{"compound": "AlH2(dmap) adsorbed on Al/Cu-terminated η2-CuAl(001) (axes b < c < a)", "system": "dmap: 1-dimethylamino-2-propoxide", "method": "RPBE//rev-vdW-DF2", "remark": "the same calculation in rev-vdW-DF2 missed its lab check on binding energies", "adsorption free energy in the harmonic approximation at 200 °C and 10 Pa [eV]": 0.08, "adsorption free energy in the harmonic approximation at 300 °C and 10 Pa [eV]": 0.38, "adsorption free energy in the harmonic approximation at 400 °C and 10 Pa [eV]": 0.68}
{"compound": "wurtzite gallium nitride", "space_group": "P6_3mc", "system": "sulfur-vacancy pair (S(N)–Vac(Ga)), charge +1, spin 3/2, about C3v symmetry, nucleus: N with 3 Ga at 1.93 to 1.94 Å, with the most spin, mean of 3 alike", "method": "DD-PBE0 on HSE06 geometries", "remark": "the ground state is unsure", "isotropic hyperfine parameter A_iso of ¹⁴N [MHz]": 11.2, "nitrogen-14 anisotropic hyperfine parameter (A∥ − a)/2 [MHz]": 12.7, "CQ(¹⁴N) [MHz]": 4.10, "net spin within the atom's Voronoi cell [electrons]": 0.834}
{"compound": "amorphous oxide of In and Zn in the atomic ratio 5:1", "system": "O atom (neighbours In at 2.03 Å (which has 5 O), In at 2.07 Å (5 O), In at 2.13 Å (5 O); 3.86 Å from the defect) at an O vacancy with one H 2.3 Å away (charge -1; as H on metal; the missing O was bonded to 1 In and 2 Zn; the metals nearest to the vacant site are Zn at 1.5 Å, Zn at 1.6 Å, In at 1.8 Å, In at 3.0 Å and In at 3.7 Å)", "method": "r2SCAN ΔSCF", "remark": "not checked against measurements; a learned potential made the glass; it may ionize in a larger cell; metals trap two of the electrons, and in HSE06 such forms are almost never as stable as charge +1; without the cell's charged background, about 0.2 eV higher per unit of positive charge", "ΔEB(O 1s) with respect to the pristine-film O average [eV]": -0.05}
{"compound": "reactant complex of the gas-phase ligand exchange YCp3 + Al(CH3)3 → Y(CH3)Cp2 + Al(CH3)2Cp", "system": "singlet", "method": "ωB97X-D3(BJ)", "separation of the aluminum and carbon atoms between which the reaction forms a bond [Å]": 2.45, "MBO(Al–C) for the bond formed during the reaction": 0.28}
{"compound": "bare Ir(111) surface", "system": "band of the in-plane vibration of H bonded to three Ir (the lower in wavenumber of 2 such; one mode per cell) at the reacting site before the step SiH3* → SiH2* + H* (earlier: SiH4 dissociates at its bond to H), 1.0 nm² cell", "method": "r2SCAN+rVV10", "remark": "not checked against measurements; one H had left the Si atom beforehand, which the equation doesn't show", "surface-normal component of the infrared intensity per cell [km/mol]": 0.1}
{"compound": "amorphous oxide with a metal composition of In:Ga:Zn = 2:1:3", "system": "Zn atom (bonded to 4 O; 3.36 Å from the defect) at interstitial H (charge -1; as a hydroxyl; nearest metals Zn at 2.3 Å, Zn at 2.4 Å, Ga at 2.7 Å, Zn at 2.9 Å and Ga at 3.0 Å)", "method": "r2SCAN meta-GGA", "remark": "not checked against measurements; a learned potential made the glass; it may ionize in a larger cell; metals trap two of the electrons, and in HSE06 such forms are almost never as stable as charge +1; without the cell's charged background, about 0.2 eV higher per unit of positive charge; with the core hole its sign may differ", "initial-state ΔBE(Zn 1s) vs. the Zn mean in the defect-free film [eV]": 0.07, "initial-state chemical shift of the Zn 1s XPS binding energy from the same atom's defect-free value [eV]": -0.07}
{"compound": "bare cubic TaN(100), distorted", "system": "C atom (bonded to N and 3 C; one of 2 alike) of intact adsorbed W(NtBu)2(NMe2)2, coverage 0.65 per nm²", "method": "RPBE ΔSCF on r2SCAN+rVV10 geometries", "remark": "its lab check passed, but had no case like this; the thin slab distorts; the surface is metastable, as it has a lower form; the slab is probably too thin, so it may be 0.4 eV off; at best metastable, as a reacted form is lower; a bond of the surface opens; the hole is probably overscreened in this small cell; a charge-transfer final state, so the main line may lie higher", "EB(C 1s) (EF = 0, calibrated to one experimental line) [eV]": 286.82}
{"compound": "non-crystalline Ga2O3", "system": "O atom (neighbours Ga at 1.86 Å (which has 4 O), Ga at 1.87 Å (4 O), Ga at 1.92 Å (4 O); 2.36 Å from the defect) at an O vacancy (charge 0; the missing O was bonded to 3 Ga; nearest metals Ga at 1.6 Å, Ga at 1.8 Å, Ga at 2.1 Å, Ga at 3.1 Å and Ga at 3.3 Å), 1 eV broadening, energy scale calibrated to ZnO's measured peak", "method": "r2SCAN with half a core hole", "remark": "such values missed their lab check; a learned potential made the glass", "onset energy of the oxygen K-edge NEXAFS spectrum at the 0.25 Mb level [eV]": 532.16, "O K-edge XAS centroid (528–548 eV) [eV]": 539.30, "O K-edge XAS peak position (1st of 6 peaks) [eV]": 533.5, "position of the 2nd of 6 oxygen K-edge absorption peaks [eV]": 535.2, "energy of the 3rd of 6 peaks in the O K-edge XAS spectrum [eV]": 537.1, "4th peak energy in O K-XANES (of 6 peaks) [eV]": 539.5}
{"compound": "anatase titanium dioxide", "system": "chromium-on-titanium substitution, charge -1, spin 3/2, about D2d symmetry, nucleus: Cr with 6 O at 1.97 to 1.98 Å, part of the defect and with the most spin", "method": "r2SCAN on HSE06 geometries", "remark": "not checked against measurements", "⁵³Cr quadrupole coupling constant [MHz]": 3.72}
{"compound": "protolysis RuOF4 + (CH3)3CNH2 → RuO((CH3)3CNH)F3 + HF (gas phase)", "method": "PBE0-D3(BJ)//ωB97X-D3(BJ)", "remark": "the same calculation in ωB97M-V missed its lab check on activation energies", "298 K activation enthalpy for the singlet channel measured from the separated-reactant asymptote [kJ mol⁻¹]": -55.7}
{"compound": "titanium monosilicide (TiSi)", "space_group": "Pnma", "system": "one I atom captured by the Si monovacancy, I next to 7 Ti and 3 Si", "method": "r2SCAN meta-GGA", "Bader charge on I [e]": -1.03, "volume of the I atom's Bader basin [Å³]": 24.0}
{"compound": "Os + Hg system (two neutral atoms in free space)", "system": "lowest electronic state found, classical scattering by the repulsive part of the potential, by centre-of-mass energy", "method": "scalar-relativistic LDA", "remark": "not checked against measurements", "σm at 100 eV [Å²]": 5.73, "σm at 300 eV [Å²]": 3.81, "σm at 1000 eV [Å²]": 2.28, "σm at 3000 eV [Å²]": 1.34}